First-principles data

tetragonal Sn₃Ni₄Y₂Mg (P4̄m2, no. 115) (on the lattice of MgY2Ni4Ge3) was studied in r²SCAN, where its average nearest-neighbor distance ⟨dNN⟩ equals 2.506 angstrom and its average distance from the Sn site to its first coordination shell equals 2.395 angstrom.